First-principles data

- surface reaction (CH₃)₂NNH₂_ads → CH₃N(CH₂)NH₂_ads + H_ads on Mo(110) with 3.6 × 10¹⁴ cm⁻² of preadsorbed PF₃, 1.12 nm² cell: rev-vdW-DF2 (remark: this method missed its lab check on clean surfaces' barriers; any barrier to entering the layer is left out) apparent activation energy relative to the gas-phase reactant -1.59 eV
- Co(CH₂CHCH₂)(CO)₃* → Co(CO)₃* + CH₂CHCH₂* on CH₃-precovered (5.1 nm⁻²) Co/Si-terminated CoSi(100), 1.56 nm² cell: RPBE//rev-vdW-DF2 (remark: the barrier may be too high, as the path starts above the reactants' lowest state) apparent activation energy relative to the gas-phase reactant 2.78 eV, transition-state energy relative to that on the clean surface, both referenced to the gas phase 1.85 eV
- formation of N(CH₃)₂* and NH₂* from (CH₃)₂NNH₂* on ruthenium (0001) precovered with CH₂CHCHCH₂ at an areal density of 2.0 × 10¹⁴ cm⁻², 1.02 nm² cell: RPBE//rev-vdW-DF2 (remark: any barrier to entering the layer is left out) apparent activation energy relative to the gas-phase reactant 0.53 eV
- reaction Rh(C2H4)2(acac)* → Rh(C2H4)2* + acac* on Rh(111) precovered with 11.4 Al per nm², 1.57 nm² cell, acac: acetylacetonate: rev-vdW-DF2 (remark: this method missed its lab check on clean surfaces' barriers; the layer has a lower arrangement that the search missed; the surface itself rearranges; the search may have missed a lower arrangement of the layer) apparent activation energy relative to the gas-phase reactant -4.17 eV